Calculated properties

When vanadium on Mo's site in free-standing monolayer MoS2 (2H) under 2% biaxial compression is calculated with rev-vdW-DF2, the most stable charge with Fermi level in mid gap is -1 e. We ran HSE06 on Ru on W's site beside a vacancy of S in free-standing monolayer 2H-WS2 and found that its most stable charge with Fermi level in mid gap is 0.00 e, its highest stable charge is 1 e and its lowest stable charge is -1 e. We ran dielectric-dependent range-separated hybrid r²SCAN on W_i within the layer of freestanding monolayer WSe2 (2H phase) under a biaxial tensile strain of 2% and found that its most stable charge with Fermi level in mid gap is 0.00 e, its highest stable charge is 1 e and its lowest stable charge is -1 e.